Calculated properties

F⁻-induced Zr–N scission under aqueous conditions in the Zr(OH)3-NH2 cluster model of an oxidized zirconium nitride surface, 3 additional explicit waters, etchant concentration 1 mol/L, via initial coordination of the entering group to the metal by PBE0-D3(BJ)/SMD//B3LYP-D4 (remark: this method missed its lab check; includes the metal's uptake of water; the metal may hold too few waters) → Gibbs energy of the first transition state relative to the separated reactants (Zr-F forms, 25 °C) -34.3 kJ/mol
Si–Si oxidation by HO2⁻(aq) in silicon modeled as the SiH(SiH3)2-SiH3 cluster, 1 M etchant solution, multistep oxidation mechanism, no additional H₂O modeled explicitly by LC-ωPBE-D3(BJ)/SMD//B3LYP-D4 (remark: this method missed its lab check; no saddle was found, so a constrained structure stands in for it; in ωB97M-V/SMD it lies below a neighboring minimum, so is no barrier from that side; with so few waters the separated reactants lie too high, so the etchant seems too reactive) → Gibbs energy of the first transition state relative to the separated reactants (Si-O forms, 25 °C) 29.0 kJ/mol
NH3-mediated hydrolytic Ge–Ge scission of Ge(GeH3)2(OH)-GeH3, a cluster model for germanium, in water, with 3 extra explicit water molecules and 1 M etchant, via an associative route by r²SCAN-D4/SMD//B3LYP-D4 (remark: this method missed its lab check; in ωB97M-V/SMD it lies below a neighboring minimum, so is no barrier from that side) → Gibbs energy of the first transition state relative to the separated reactants (Ge-O forms and H transfer, 25 °C) 44.4 kJ/mol
the aqueous cleavage of the Si-O bond of SiF3-OSiH3 (a cluster model of SiO2) by HF2⁻, 2 further explicit waters, etchant at 1 mol/L, associative path by LC-ωPBE-D3(BJ)/SMD//B3LYP-D4 (remark: this method missed its lab check; no saddle was found, so a constrained structure stands in for it) → Gibbs energy of the first transition state relative to the separated reactants (Si-F forms, 25 °C) 30.8 kJ/mol
the aqueous cleavage of the Ge-O bond of Ge(OH)-OGeOH (a cluster model of GeO) by HF2⁻, 3 further explicit waters, etchant at 1 mol/L, associative path by PBE0-D3(BJ)/SMD//B3LYP-D4 (remark: this method missed its lab check; no saddle was found, so a constrained structure stands in for it; in ωB97M-V/SMD it lies below a neighboring minimum, so is no barrier from that side) → Gibbs energy of the first transition state relative to the separated reactants (Ge-F forms and H transfer, 25 °C) 25.3 kJ/mol
HF-mediated oxidation of the Si-H linkage of cluster SiH2(GeH3)-H (SiGe model) by peracetic acid in H2O, extra explicit H2O: 3, etchant: 1 M and preassociated, oxidation: multistep by ωB97M-V/SMD//B3LYP-D4 (remark: this method missed its lab check; no saddle was found, so a constrained structure stands in for it; in ωB97M-V/SMD it lies below a neighboring minimum, so is no barrier from that side) → Gibbs energy of the first transition state relative to the separated reactants (Si-O forms and H transfer, 25 °C) 101.3 kJ/mol
aqueous-phase reaction of OH⁻ and N(CH3)4⁺ with the silicon cluster model Si(SiH3)2F-SiH3 that breaks the Si–Si bond, 3 extra explicit H2O, [preassociated etchant] = 1 M, associative mechanism by LC-ωPBE-D3(BJ)/SMD//B3LYP-D4 (remark: this method missed its lab check; in ωB97M-V/SMD it lies below a neighboring minimum, so is no barrier from that side; a structure keeps a stray imaginary mode) → Gibbs energy of the first transition state relative to the separated reactants (Si-O forms and H transfer, 25 °C) 14.8 kJ/mol
the aqueous cleavage of the Si-C bond of SiF3-CH2F (a cluster model of a low-k film, as made or after a plasma) by F⁻, 3 further explicit waters, etchant at 1 mol/L, associative path by ωB97M-V/SMD//B3LYP-D4 (remark: this method missed its lab check; no saddle was found, so a constrained structure stands in for it) → Gibbs energy of the first transition state relative to the separated reactants (Si-F forms, 25 °C) 30.4 kJ/mol
aqueous cleavage of the Si-As bond of SiF3-AsH2 (a cluster model of arsenic-doped silicon) by HF, with 3 extra explicit water molecules and 1 M etchant, via an associative route by DLPNO-CCSD(T)/CBS//B3LYP-D4 plus ωB97M-V/SMD solvation (remark: this method missed its lab check; in ωB97M-V/SMD it lies below a neighboring minimum, so is no barrier from that side) → Gibbs energy of the first transition state relative to the separated reactants (Si-F forms and H transfer, 25 °C) 42.2 kJ/mol